Compound & Space group & Case & Method & Longest Li–neighbour distance in the first coordination sphere [angstrom] & Average transverse strain [%] \\
\hline
Li$_{2}$PdP$_{2}$O$_{7}$ & Imma, #74 & uniaxial [100] strain of +1.5% & PBE & 2.047 & -0.502 \\